WBr2Cl2 in P2/c | r²SCAN | energy of formation: -0.8 eV per atom
Li2NiTiO4 in Imma | r²SCAN+U | computed least direct gap: 2.42 eV
PtSi2 in Pa-3 | GGA-PBE | volume: 17 Å³ per atom
RbTlSn2F6 in P1 | r²SCAN+rVV10 | shear modulus: 6 GPa | Young's modulus: 17 GPa
monoclinic AgCo2CrS4 in C2/m | r²SCAN | energy of formation: -0.6 eV per atom
cubic K3Ni4F12 in Im-3m | r²SCAN | volume: 13 Å³ per atom
KMoF4 in C2/m | HSE | computed least direct gap: 3.72 eV
cubic Pd4SnSb12 in Im-3 | r²SCAN | energy of formation: -0.2 eV per atom
orthorhombic Cs3RbOBr2 in Immm | r²SCAN+rVV10 | volume: 40 Å³ per atom
trigonal Pb6Al2Ge6O21 in P321 | r²SCAN+rVV10 | density: 6.96 g/cm³ | energy above competing phases: 26 meV/atom | cohesive energy: 5.05 eV/atom
NaLuS2 in R-3m | GGA-PBE | bulk modulus: 48 GPa
trigonal Sr4H2O3 in P-3m1, nonmagnetic calculation | GGA-PBE | volume: 18 Å³ per atom